Calculated properties

| Crystal | Case | Functional | Remark | Result |
|---|---|---|---|---|
| β-Si3N4(0001) with 6.0 × 10¹⁴ cm⁻² OH and 6.0 × 10¹⁴ cm⁻² NH | reaction O-H* + Ru(EtCp)(dmpd) → O-Ru(EtCp)* + Hdmpd (Ru(EtCp)(dmpd) = (2,4-dimethylpentadienyl)(ethylcyclopentadienyl)ruthenium), 1.50 nm² cell, gas at 10 Pa | transition-state theory on r2SCAN+rVV10 | this method missed its lab check on sticking probabilities; the slab has a lower form | log10 of the net rate per site in s⁻¹ at 150 °C, for this reaction in the absence of competing ones -9.2; log10 of the net rate per site in s⁻¹ at 250 °C, for this reaction in the absence of competing ones -6.3; log10 of the net rate per site in s⁻¹ at 350 °C, for this reaction in the absence of competing ones -4.3; log10 of the net rate per site in s⁻¹ at 450 °C, for this reaction in the absence of competing ones -3.1 |
| SiO2 on Si(001) | Si dangling bond (backed by three Si, a model of the Pb1 centre) near the interface, 0.6 Å into the Si from interface 2, total charge 0, reaction: Si-H + HF → Si-F + H2 | r2SCAN+rVV10 + transition-state theory with a kT/h prefactor | one path at one site in one model; not checked against measurements | log10(kf/s⁻¹) with zero-point energy correction at 125 °C -4.8; log10(kf/s⁻¹) with zero-point energy correction at 400 °C 2.7 |